{"formula": "Bi2S2AtI", "sg": "Pmm2", "xc": "r2SCAN+rVV10", "net spin moment [μ_B/atom]": 0.0}
{"formula": "Na₂Au", "sg": "P6/mmm", "xc": "DFT (r2SCAN)", "net spin moment [μ_B/atom]": 0.0}
{"formula": "tellurium dioxide", "sg": "P2₁/c", "xc": "optB86b-vdW", "net spin moment [μ_B/atom]": 0.0}
{"formula": "niobium phosphide", "sg": "P6̄m2", "xc": "DFT (r2SCAN)", "net spin moment [μ_B/atom]": 0.0}
{"formula": "PtGeSe", "sg": "Pmn21", "xc": "r2SCAN+rVV10", "net spin moment [μ_B/atom]": 0.0}
{"formula": "CaPdCd₂", "sg": "Pnma", "xc": "DFT (r2SCAN)", "net spin moment [μ_B/atom]": 0.0}
{"formula": "NaMo₆S₈", "sg": "P3̄", "xc": "DFT (r2SCAN)", "remark": "the magnetic order is undecided", "net spin moment [μ_B/atom]": 0.1}
{"formula": "melonite (nickel ditelluride)", "xc": "r2SCAN+rVV10", "net spin moment [μ_B/atom]": 0.0}
{"formula": "SrCu₂SiSe₄", "sg": "I222", "xc": "DFT (r2SCAN)", "net spin moment [μ_B/atom]": 0.0}
{"formula": "PdPt₂Ga₆", "sg": "P3̄m1", "xc": "DFT (PBEsol)", "net spin moment [μ_B/atom]": 0.0}
{"formula": "Ra₃Au", "sg": "Immm", "xc": "DFT (r2SCAN)", "net spin moment [μ_B/atom]": 0.0}
{"formula": "La9Sc7O24", "sg": "P-1", "xc": "DFT (r2SCAN)", "net spin moment [μ_B/atom]": 0.0}
{"formula": "CeRu₃Si₂", "sg": "P6/mmm", "xc": "DFT (r2SCAN)", "remark": "the magnetic order is undecided", "net spin moment [μ_B/atom]": 0.1}
{"formula": "LiInSe", "sg": "Pnma", "xc": "HSE06+D3", "net spin moment [μ_B/atom]": 0.0}
{"formula": "Ba₃Ga₂Al₃", "sg": "P6₃/mmc", "xc": "r2SCAN+rVV10", "net spin moment [μ_B/atom]": 0.0}
{"formula": "TlAsS₄", "sg": "Pnc2", "xc": "rev-vdW-DF2", "net spin moment [μ_B/atom]": 0.0}